First-principles data

When In on the Sn site (In_Sn) in In₂O₅Sn (Cmcm, no. 63) (at the allowed chemical potentials that minimize its formation energy) is calculated with r2SCAN with HSE06 band edges, the formation energy with Fermi level in mid gap is 1.54 eV.